Calculated properties

EV93 run on O4TiV (P-1), sulfur atom occupying an oxygen lattice site (site 3 of 4), 1 in every 24 substituted finished: net magnetic moment of the simulation cell (spin only) = 5.989 Bohr magnetons, largest on-site spin moment = 0.973 Bohr magnetons
DFT (r2SCAN) run on BaMnO3 (barium manganese trioxide) (R3m), neutral oxygen vacancy (site 1 of 3), 30-atom supercell finished: net magnetic moment of the simulation cell (spin only) = 6 Bohr magnetons, largest on-site spin moment = 3.101 Bohr magnetons
DFT (r2SCAN) run on SSeSn (R3m), neutral sulfur vacancy (site 1 of 2), 24-atom supercell finished: net magnetic moment of the simulation cell (spin only) = 0.000 Bohr magnetons, largest on-site spin moment = 0.000 Bohr magnetons
DFT-PBEsol run on K2PdF3Cl (Amm2), In substituting for Pd, 1 in 4 finished: net magnetic moment of the simulation cell (spin only) = 1 Bohr magnetons, largest on-site spin moment = 0.641 Bohr magnetons
MS2 run on AgF4Na (Fmmm), calcium atom occupying a sodium lattice site, 1 in every 4 substituted finished: net magnetic moment of the simulation cell (spin only) = 1 Bohr magnetons, largest on-site spin moment = 0.145 Bohr magnetons
vdW-DF run on stannite Cu2ZnSiTe4 (I-42m), Re substituting for Cu, 1 in 10 (remark: doubtful: the moment doesn't fit the electron count, so bands are partly filled on this k-mesh) finished: net magnetic moment of the simulation cell (spin only) = 1.5 Bohr magnetons, largest on-site spin moment = 0.837 Bohr magnetons
DFT (LDA) run on wurtzite GaN (P63mc), Co substituting for Ga, 1 in 18 finished: net magnetic moment of the simulation cell (spin only) = 4 Bohr magnetons, largest on-site spin moment = 2.581 Bohr magnetons
vdW-DF-cx run on YInO3 (P63cm), Li substituting for In, 1 in 6 finished: net magnetic moment of the simulation cell (spin only) = 2 Bohr magnetons, largest on-site spin moment = 0.578 Bohr magnetons
DFT-PBEsol run on YTaO4 (yttrium orthotantalate) (Pmn21), neutral antisite yttrium on the tantalum sublattice, 24-atom supercell finished: net magnetic moment of the simulation cell (spin only) = 2 Bohr magnetons, largest on-site spin moment = 0.371 Bohr magnetons
DFT (r2SCAN) run on In2MnO6Zn (R3), silicon atom occupying an indium lattice site (site 1 of 2), 1 in every 8 substituted finished: net magnetic moment of the simulation cell (spin only) = 13 Bohr magnetons, largest on-site spin moment = 2.966 Bohr magnetons
GAM run on MnSb2Te4 (manganese antimony telluride) (P-1), chromium atom occupying a manganese lattice site (site 2 of 2), 1 in every 4 substituted (remark: not the ground state) finished: net magnetic moment of the simulation cell (spin only) = 19 Bohr magnetons, largest on-site spin moment = 4.267 Bohr magnetons
WC run on CrMn2SbO6 (P21/c), neutral Sb vacancy, 40-atom cell (remark: not the ground state) finished: net magnetic moment of the simulation cell (spin only) = 47 Bohr magnetons, largest on-site spin moment = 4.520 Bohr magnetons
DFT (r2SCAN) run on SrMgGe (Pnma), P substituting for Ge, 1 in 8 (remark: doubtful: the moment doesn't fit the electron count, so bands are partly filled on this k-mesh) finished: net magnetic moment of the simulation cell (spin only) = 0.784 Bohr magnetons, largest on-site spin moment = 0.060 Bohr magnetons
DFT (LDA) run on Br4MoO (I4), fluorine atom occupying an oxygen lattice site, 1 in every 5 substituted (remark: doubtful) finished: net magnetic moment of the simulation cell (spin only) = 0.000 Bohr magnetons, largest on-site spin moment = 0.000 Bohr magnetons
vdW-DF2 run on AgCo2Ni (P4/mmm), zinc atom occupying a nickel lattice site, 1 in every 8 substituted (remark: doubtful) finished: net magnetic moment of the simulation cell (spin only) = 29.37 Bohr magnetons
TASK run on beta-NiO4U, neutral antisite nickel on the uranium sublattice, 24-atom supercell finished: net magnetic moment of the simulation cell (spin only) = 6 Bohr magnetons, largest on-site spin moment = 1.271 Bohr magnetons
DFT (r2SCAN) run on chalcopyrite ZnGeAs2 (I-42d), Ni substituting for Zn, 6.25% Ni (remark: doubtful: the moment doesn't fit the electron count, so bands are partly filled on this k-mesh) finished: net magnetic moment of the simulation cell (spin only) = 1.418 Bohr magnetons, largest on-site spin moment = 0.803 Bohr magnetons
vdW-DF run on Cd2SeTe2Zn (P3m1), antimony atom occupying a tellurium lattice site (site 3 of 4), 1 in every 16 substituted (remark: doubtful: the moment doesn't fit the electron count, so bands are partly filled on this k-mesh) finished: net magnetic moment of the simulation cell (spin only) = 0.556 Bohr magnetons, largest on-site spin moment = 0.209 Bohr magnetons
B1WC run on OSb2Sr2Zn2 (P63/mmc), neutral strontium self-interstitial, 42-atom supercell (remark: doubtful) finished: net magnetic moment of the simulation cell (spin only) = 0.000 Bohr magnetons
DFT-PBEsol run on Mg3MnO4 (Cmmm), aluminum atom occupying a manganese lattice site, 1 in every 8 substituted (remark: doubtful: the moment doesn't fit the electron count, so bands are partly filled on this k-mesh) finished: net magnetic moment of the simulation cell (spin only) = 5.213 Bohr magnetons, largest on-site spin moment = 4.151 Bohr magnetons
DFT-PBEsol run on AmO2 (americium(IV) oxide) (Fm-3m), nitrogen atom occupying an oxygen lattice site, 1 in every 16 substituted finished: net magnetic moment of the simulation cell (spin only) = 39 Bohr magnetons, largest on-site spin moment = 4.704 Bohr magnetons
DFT (r2SCAN) run on Ga6P4AsSb (P3m1), Ge substituting for P (site 4 of 4), 1 in 16 (remark: doubtful) finished: net magnetic moment of the simulation cell (spin only) = 0.163 Bohr magnetons, largest on-site spin moment = 0.015 Bohr magnetons
r2SCAN+D3(BJ)-ATM run on CaPS3, neutral Ca vacancy in a sheet, 40-atom cell finished: net magnetic moment of the simulation cell (spin only) = 2 Bohr magnetons, largest on-site spin moment = 0.191 Bohr magnetons
DFT-PBEsol run on orthorhombic lanthanum orthotantalate, carbon atom occupying an oxygen lattice site (site 1 of 4), 12.5% C doping finished: net magnetic moment of the simulation cell (spin only) = 2 Bohr magnetons, largest on-site spin moment = 1.013 Bohr magnetons